K₂SeBr₆ (Fm3̄m) by r2SCAN -> lattice parameter a 10.49 Å, density 3.661 g/cm^3, mean nearest-neighbor separation 2.830 Å, mean shortest distance from Br to any other atom 2.578 Å [expt.: a = 10.38 Å (K2PtCl6 type (J1_1))]
PbSe, sheet by rev-vdW-DF2 -> lattice parameter a 4.025 Å, mean nearest-neighbor separation 2.805 Å, geometric thickness (center to center of the outermost atoms) 1.570 Å